zinc-blende aluminium antimonide, Fe$_\text{i}$, neutral defect with 2 unpaired electrons, concentration 1 × 10²⁰ cm⁻³ by PBEsol (partly with r2SCAN force constants) + T-matrix and Boltzmann transport (remark: the same calculation in r2SCAN missed its lab check; leaves out scattering by the defect's spin or reorientation) -> mean phonon-defect scattering rate (0.5 THz) 0.077 ns⁻¹, mean phonon-defect scattering rate (1 THz) 2.0 ns⁻¹, mean phonon-defect scattering rate (1.5 THz) 33 ns⁻¹, mean phonon-defect scattering rate (2 THz) 34 ns⁻¹, mean phonon-defect scattering rate (3 THz) 65 ns⁻¹
zinc-blende aluminum monophosphide, Mg$_\text{i}$, charge state +2, free-carrier scattering neglected, defect concentration 1 × 10²⁰ cm⁻³ by PBEsol (partly with r2SCAN force constants) + T-matrix and Boltzmann transport (remark: the same calculation in r2SCAN missed its lab check on dopants that give free carriers; the defect's scattering is probably a little low) -> mean phonon-defect scattering rate (1 THz) 0.090 ns⁻¹, mean phonon-defect scattering rate (1.5 THz) 0.58 ns⁻¹, mean phonon-defect scattering rate (2 THz) 2.4 ns⁻¹, mean phonon-defect scattering rate (3 THz) 30 ns⁻¹, mean phonon-defect scattering rate (4 THz) 93 ns⁻¹, mean phonon-defect scattering rate (6 THz) 180 ns⁻¹
wurtzite aluminium nitride in #186, Ir$_\text{Al}$, q = -1, S = 3/2, without phonon–carrier scattering, n$_{def}$ = 1×10²⁰ cm⁻³ by HSE06 (partly with r2SCAN force constants) + T-matrix and Boltzmann transport (remark: the same calculation in r2SCAN missed its lab check on dopants that give free carriers; the defect's scattering is probably a little low; leaves out scattering by the defect's spin or reorientation) -> mean phonon-defect scattering rate (2 THz) 910 ns⁻¹, mean phonon-defect scattering rate (3 THz) 38 ns⁻¹, mean phonon-defect scattering rate (4 THz) 30 ns⁻¹, mean phonon-defect scattering rate (6 THz) 63 ns⁻¹, mean phonon-defect scattering rate (8 THz) 110 ns⁻¹, mean phonon-defect scattering rate (12 THz) 120 ns⁻¹
alpha-aluminum(III) oxide in #167, H$_\text{O}$, off-site H (H_i-vacancy-like), q = -2, spin moment 1 μ$_{B}$ per defect, n$_{def}$ = 1×10²⁰ cm⁻³, carrier scattering not included by PBEsol (partly with r2SCAN force constants) + T-matrix and Boltzmann transport (remark: the same calculation in r2SCAN missed its lab check on dopants that give free carriers; the defect's scattering is probably a little low; leaves out scattering by the defect's spin or reorientation) -> mean phonon-defect scattering rate (2 THz) 8.0 ns⁻¹, mean phonon-defect scattering rate (3 THz) 140 ns⁻¹, mean phonon-defect scattering rate (4 THz) 200 ns⁻¹, mean phonon-defect scattering rate (6 THz) 210 ns⁻¹, mean phonon-defect scattering rate (8 THz) 200 ns⁻¹, mean phonon-defect scattering rate (12 THz) 220 ns⁻¹
cubic indium monoarsenide in #216, Zn$_\text{i}$, charge state +2, free-carrier scattering neglected, defect concentration 1 × 10²⁰ cm⁻³ by HSE06 (partly with r2SCAN force constants) + T-matrix and Boltzmann transport (remark: the same calculation in r2SCAN missed its lab check on dopants that give free carriers; the defect's scattering is probably a little low) -> mean phonon-defect scattering rate (0.5 THz) 0.044 ns⁻¹, mean phonon-defect scattering rate (1 THz) 3.1 ns⁻¹, mean phonon-defect scattering rate (1.5 THz) 60 ns⁻¹, mean phonon-defect scattering rate (2 THz) 42 ns⁻¹
monoclinic zirconium(IV) oxide in #14, Ni$_\text{i}$, charge state +2, free-carrier scattering neglected, defect concentration 1 × 10²⁰ cm⁻³ by HSE06 (partly with r2SCAN force constants) + T-matrix and Boltzmann transport (remark: the same calculation in r2SCAN missed its lab check on dopants that give free carriers; the defect's scattering is probably a little low; the host's anharmonic force constants fit less well than usual) -> mean phonon-defect scattering rate (1.5 THz) 2.6 ns⁻¹, mean phonon-defect scattering rate (2 THz) 6.2 ns⁻¹, mean phonon-defect scattering rate (3 THz) 28 ns⁻¹, mean phonon-defect scattering rate (4 THz) 99 ns⁻¹, mean phonon-defect scattering rate (6 THz) 140 ns⁻¹, mean phonon-defect scattering rate (8 THz) 140 ns⁻¹
IGZO in #160, vacant O lattice site, ordered model, O site with 1 Zn and 3 In neighbors, q = +2, defect density 1e20 cm⁻³, without phonon-carrier scattering by HSE06 (partly with r2SCAN force constants) + T-matrix and Boltzmann transport (remark: the same calculation in r2SCAN missed its lab check on dopants that give free carriers; the defect's scattering is probably a little low; the real, disordered material conducts heat much less well; a lower structure may have been missed; this charge state may not be the stable one) -> mean phonon-defect scattering rate (2 THz) 9.3 ns⁻¹
magnesium monoxide in #225, As$_\text{i}$, charge state -1, free-carrier scattering neglected, defect concentration 1 × 10²⁰ cm⁻³ by PBEsol (partly with r2SCAN force constants) + T-matrix and Boltzmann transport (remark: the same calculation in r2SCAN missed its lab check on dopants that give free carriers; the defect's scattering is probably a little low) -> mean phonon-defect scattering rate (2 THz) 32 ns⁻¹, mean phonon-defect scattering rate (3 THz) 450 ns⁻¹, mean phonon-defect scattering rate (4 THz) 740 ns⁻¹, mean phonon-defect scattering rate (6 THz) 320 ns⁻¹, mean phonon-defect scattering rate (8 THz) 250 ns⁻¹, mean phonon-defect scattering rate (12 THz) 350 ns⁻¹
zinc-blende gallium monoarsenide in #216, Ti$_\text{i}$, q = +1, S = 3/2, without phonon–carrier scattering, n$_{def}$ = 1×10²⁰ cm⁻³ by HSE06 (partly with r2SCAN force constants) + T-matrix and Boltzmann transport (remark: the same calculation in r2SCAN missed its lab check on dopants that give free carriers; the defect's scattering is probably a little low; leaves out scattering by the defect's spin or reorientation) -> mean phonon-defect scattering rate (0.5 THz) 0.017 ns⁻¹, mean phonon-defect scattering rate (1 THz) 0.34 ns⁻¹, mean phonon-defect scattering rate (1.5 THz) 2.9 ns⁻¹, mean phonon-defect scattering rate (2 THz) 35 ns⁻¹, mean phonon-defect scattering rate (3 THz) 83 ns⁻¹, mean phonon-defect scattering rate (4 THz) 51 ns⁻¹
alpha-gallium sesquioxide, P$_\text{O}$, q = +5, P relaxed off-site to a vacancy–interstitial-like geometry, no electron–phonon scattering, defect density 1e20 cm⁻³ by PBEsol (partly with r2SCAN force constants) + T-matrix and Boltzmann transport (remark: the same calculation in r2SCAN missed its lab check on dopants that give free carriers; the defect's scattering is probably a little low) -> mean phonon-defect scattering rate (1.5 THz) 31 ns⁻¹, mean phonon-defect scattering rate (2 THz) 150 ns⁻¹, mean phonon-defect scattering rate (3 THz) 340 ns⁻¹, mean phonon-defect scattering rate (4 THz) 230 ns⁻¹, mean phonon-defect scattering rate (6 THz) 250 ns⁻¹, mean phonon-defect scattering rate (8 THz) 260 ns⁻¹
diamond cubic Si in Fd-3m, interstitial Co, charge +1, 2 unpaired electrons, no free-carrier scattering, 1e20 defects/cm³ by PBEsol (partly with r2SCAN force constants) + T-matrix and Boltzmann transport (remark: the same calculation in r2SCAN missed its lab check on dopants that give free carriers; leaves out scattering by the defect's spin or reorientation; sensitive to a small gap between the defect's levels) -> mean phonon-defect scattering rate (1 THz) 0.19 ns⁻¹, mean phonon-defect scattering rate (1.5 THz) 1.3 ns⁻¹, mean phonon-defect scattering rate (2 THz) 7.0 ns⁻¹, mean phonon-defect scattering rate (3 THz) 160 ns⁻¹, mean phonon-defect scattering rate (4 THz) 97 ns⁻¹, mean phonon-defect scattering rate (6 THz) 62 ns⁻¹